Mg3CoPd2Sn3 [P-62m] by r²SCAN => avg. Bader vol. (Mg) 6.1 Å^3, avg. Bader vol. (Co) 16.6 Å^3, avg. Bader vol. (Pd) 26.7 Å^3, avg. Bader vol. (Sn) 24.7 Å^3
PtNb₈Se₂₀ [C2/m] by r²SCAN+rVV10 => avg. Bader vol. (Pt) 20.7 Å^3, avg. Bader vol. (Nb) 13.5 Å^3, avg. Bader vol. (Se) 26.3 Å^3
Zr2RhIn [P4/mmm] by r²SCAN => avg. Bader vol. (Zr) 15.9 Å^3, avg. Bader vol. (Rh) 21.8 Å^3, avg. Bader vol. (In) 25.8 Å^3
La6RhSe3S2 [C2/m] by r²SCAN+rVV10 => avg. Bader vol. (La) 22.9 Å^3, avg. Bader vol. (Rh) 31.9 Å^3, avg. Bader vol. (Se) 32.6 Å^3, avg. Bader vol. (S) 28.4 Å^3
LiTlO₂ [I4₁/amd] by r²SCAN => avg. Bader vol. (Li) 3.5 Å^3, avg. Bader vol. (Tl) 15.0 Å^3, avg. Bader vol. (O) 14.7 Å^3
Mg₄AgAl [I422] by r²SCAN => avg. Bader vol. (Mg) 11.2 Å^3, avg. Bader vol. (Ag) 41.2 Å^3, avg. Bader vol. (Al) 37.6 Å^3
U2PN2 [P-3m1] by r²SCAN => avg. Bader vol. (U) 17.4 Å^3, avg. Bader vol. (P) 22.7 Å^3, avg. Bader vol. (N) 12.5 Å^3
C12H10N2O3 [P-1] by r²SCAN+rVV10 => avg. Bader vol. (C) 10.1 Å^3, avg. Bader vol. (H) 6.1 Å^3, avg. Bader vol. (O) 16.8 Å^3, avg. Bader vol. (N) 9.1 Å^3